| formula | case | functional | remark | result |
|---|---|---|---|---|
| hydroxylated monoclinic HfO₂(1̄11) surface (2.3 terminal OH/nm², 2.3 bridging OH/nm²) | surface O atom (bonded to 3 Hf, and to Hf of the adsorbate; 1.2 Å below the adsorbate-free surface's top heavy atom) beside the adsorbed product of the step O-Hf(C5H5)(NMe2)2* + H2O → O-Hf(C5H5)(NMe2)(OH)* + HNMe2 (earlier: HfCp(NMe2)3 binds at O-H and loses NMe2 as HNMe2), coverage 0.76 per nm² | r2SCAN ΔSCF on r2SCAN+rVV10 geometries | its lab check passed, but had no case like this; the product may have lower forms | O 1s core ionization energy (relative to the vacuum level of the surface with no adsorbate, calibrated using one experimental peak) 535.17 eV; O 1s relative binding energy (substrate line set to zero) -0.04 eV; initial-state term of ΔE_B(O 1s) relative to the substrate line -0.09 eV; final-state contribution to the O 1s core-level shift relative to the substrate peak 0.05 eV |
| OH-terminated amorphous SiO₂ (4.1 OH nm⁻²) | surface O atom (bonded to Si, and to B of the adsorbate; 0.4 Å below the adsorbate-free surface's top heavy atom) beside the adsorbed product of the step O-H* + BCl3 → O-BCl2* + HCl, coverage 0.69 per nm² | r2SCAN ΔSCF on r2SCAN+rVV10 geometries | its lab check passed, but had no case like this; one small patch, and a learned potential made the glass; the surface is metastable, as it has a lower form; the product may have lower forms | O 1s core ionization energy (relative to the vacuum level of the surface with no adsorbate, calibrated using one experimental peak) 538.89 eV; O 1s relative binding energy (substrate line set to zero) 0.69 eV; initial-state term of ΔE_B(O 1s) relative to the substrate line 0.57 eV; final-state contribution to the O 1s core-level shift relative to the substrate peak 0.12 eV |
| bare α-Al2O3(0001) | surface O atom (bonded to 3 Al, and to Ti of the adsorbate; 0.1 Å below the adsorbate-free surface's top heavy atom; O-Al 1.82 to 2.07 Å, O-adsorbate Ti 1.96 Å; one of 2 alike) beside intact adsorbed TiCl4, coverage 0.73 per nm² | HSE06 ΔSCF on r2SCAN+rVV10 geometries | its lab check passed, but had no case like this; partly dissociated, with a bond stretched by over 18% | O 1s core ionization energy (relative to the vacuum level of the surface with no adsorbate, calibrated using one experimental peak) 536.39 eV; O 1s relative binding energy (substrate line set to zero) 1.15 eV |